Simulation summary

We ran transition-state theory on rev-vdW-DF2//r2SCAN+rVV10 on the reaction [C2H5O]* + MoO2Cl2 → Cl* + [C2H5O]MoO2Cl at a full inhibitor layer of ethanol (bound by EtOH + OH* → C2H5O* + H2O; 3.4 per nm²), less one molecule per cell, on amorphous SiO2 with 4.1 OH/nm² (at a gas pressure of 10 Pa, in a 1.45 nm² simulation cell) (remark: not checked against measurements; one patch of a glass that a learned potential made; the slab has a lower form; with estimated vibrations) and found that its lg(k/s⁻¹) for the reaction starting from the adsorbed state, 400 °C is 3.7.